DFT results

In the lab, bulk CdS (phase not stated) shows a band gap of 2.4 eV (bulk crystal). We ran HSE on the CdS (110) surface in P42/mnm (17.5 Å film) and found that its theoretical band gap is 0.19 eV.
When the (110) surface of NaCuC2 in P4/mmm (10.5 Å film) is calculated with GGA-PBEsol, the surface energy is 0.19 J/m².
We ran HSE on a Zn-for-Hf substitution in 1T-HfTe2 (1 in 9) (remark: doubtful: it includes the strain energy of another functional's geometry) and found that its substitution energy is 3.52 eV.
When Sc6CuTeSe in P-6 is calculated with HSE, the formation energy is -0.74 eV per atom.